Within HISS, substitutional F at the O site in low-density amorphous InGaZnO4 (ρ = 5.24 g/cm³) (O site originally coordinated by two Ga (1.82, 1.89 Å) and one Zn (2.03 Å), Fermi level at the CBM, referenced to ½F2 and ½O2) (remark: a learned potential made the glass; not checked against measurements; one site in one model) is found to have a formation energy in charge state +1 of -0.39 eV.

Within RPBE, Cl at the Σ13 (431)[-111] symmetric tilt grain boundary in fcc Cu (one solute atom per 0.98 nm²) (remark: only its sign in r2SCAN was checked against measurements) is found to have a Rice-Wang change in work of separation per solute atom, solute at its most stable site on either fracture surface (negative if embrittling) of -2.73 eV.

Within LDA, wurtzite AlN with Sc on 41.7% of the cation sites ((0001) film at 0% biaxial strain, one quasi-random Al28Sc20N48 cell, uniform polarization reversal through the layered hexagonal structure) (remark: not checked against measurements) is found to have a polarization switching barrier of 100.6 meV per formula unit and an energy difference between the reversed and initial states at fixed dopant positions of -2.4 meV per formula unit.

Within RPBE//r2SCAN+rVV10, the reaction Si(nBu)(OH)3 → Si(nBu)(OH)2* + OH* (Si(nBu)(OH)3 = butyltrihydroxysilane) on bare Ru(0001) slab (simulation cell cross-section 1.01 nm²) (remark: not checked against measurements) is found to have a ΔEr for forming the adsorbed products from the non-interacting reactants of 0.40 eV.

Within ωB97M-V//ωB97X-D3(BJ), the gas-phase dissociation Rh(hfac)(CO)2 → Rh(hfac)(CO) + CO (hfac: hexafluoroacetylacetonato) (remark: not checked against measurements) is found to have a bond dissociation energy at 0 K of 2.04 eV.

Within r2SCAN on r2SCAN+rVV10 geometries, 2H-WS2:Nb (P63/mmc, [Nb] = 5.7×10²⁰ cm⁻³, 3.12% of W sites) (layered bulk crystal, periodic neutral dopants, pristine r2SCAN+rVV10 cell, no SOC) (remark: the same calculation in HSE06 missed its lab check) is found to have a computed energy gap change of the dopant-free host with an equal number of holes in a homogeneous neutralizing background of 0.007 eV, an optical mass m_opt with the acceptors replaced by host atoms and jellium at the same hole count of 0.767 m0 and an unscreened plasma frequency ħω_p (undoped host, same hole density, compensating jellium) of 1.02 eV.

An O atom (bonded to 3 In and 1 Zn; 2.40 Å from the defect) at an O vacancy (charge +2; the missing O was bonded to 3 In; nearest metals In at 2.3 Å, In at 2.6 Å, In at 2.6 Å, Zn at 2.9 Å and In at 2.9 Å) in amorphous In-Ga-Zn-O (In:Ga:Zn = 5:1:3) was studied in r²SCAN (remark: such values missed their lab check; a learned potential made the glass), where its ¹⁷O quadrupolar coupling constant C_Q equals 1.99 MHz and its asymmetry parameter η of the electric field gradient tensor equals 0.19.

An ordered alloy with gallium at a site fraction x = 1/4 on the aluminum sublattice of aluminium nitride (AlN) (space group P6_3mc) (hexagonal wurtzite, P3m1-symmetric Al3GaN4 cell with no net charge, containing pure Ga (0001) atomic layers, stretched along [0001], free of lateral and shear stress) was studied in r²SCAN, where its volume strain εV in tension at ε = 1% equals 0.6 %, its volume strain εV in tension at ε = 2.5% equals 1.6 %, its volume strain εV in tension at ε = 5% equals 3.4 %, its volume strain εV in tension at ε = 7.5% equals 5.4 %, its volume strain εV in tension at ε = 10% equals 7.4 % and its volume strain εV in tension at ε = 12.5% equals 9.6 %.

the gas-phase reaction Si(CH3)3(NHSi(CH3)3) + Si(OH)(OSiH3)3 → Si(OH)(CH3)3 + Si(CH3)3(NHSi(OSiH3)3) (second reactant: a molecular model of a lone silanol; surface modeled: silica) was studied in ωB97X-D3(BJ), where its first reactant's reacting Si–N bond length equals 1.73 Å, its Mayer bond order in reactant 1 of the Si–N bond involved in the reaction equals 1.08, its q_Hirshfeld(Si) at the reaction site in the first reactant equals 0.42 e, its d(Si–O) of the reacting bond in the second reactant equals 1.63 Å, its Mayer's bond order for the reacting silicon-oxygen bond in the second-listed reactant equals 1.34 and its Hirshfeld charge of the reacting Si atom in the second reactant equals 0.61 e.

Within GGA-PBEsol, polar orthorhombic (Pca21) HfO2 with Gd on 6.25% of the cation sites and Nb on 6.25% of the cation sites (stress-free, one quasi-random Hf28Gd2Nb2O64 cell) is found to have a mean static relative permittivity at constant strain of 23.8, a static dielectric constant along the long a axis at fixed strain of 21.1, a low-frequency dielectric constant along [010], clamped cell of 26.5 and an εcc(0) at fixed strain, c being the polar axis of 23.7.

Silicon-site boron (B_Si) in alpha-quartz silicon(IV) oxide (charge +1, spin 1, about C2 symmetry, nucleus: Si with 4 O at 1.60 to 1.66 Å, 3.55 Å from the atom with the most spin, mean of 2 alike) was studied in PBEsol on HSE06 geometries (remark: a lower, rearranged state exists; HSE06, which gave the structure, may spread the hole too far; the isotropic part lacks core polarization), where its ²⁹Si isotropic hyperfine coupling constant equals 1.31 MHz and its A_dip(²⁹Si) (A∥ = A_iso + 2A_dip) equals -0.60 MHz.

a regular Si-Si bond with added NH near the interface of nitrided SiO2 on Si(001) (1.2 Å into the Si from interface 1) was studied in r²SCAN (remark: one site in one model; this method missed its lab check), where its nitrogen-hydrogen bond length, charge state 0 equals 1.020 Å, its harmonic ν(N-H) at charge state 0 equals 3440 cm⁻¹, its N-H stretching-mode wavenumber including anharmonicity, charge state 0 equals 3290 cm⁻¹, its harmonic N–²H stretching frequency, charge state 0 equals 2514 cm⁻¹ and its N-D local vibrational mode (LVM) frequency with anharmonic correction, charge state 0 equals 2433 cm⁻¹.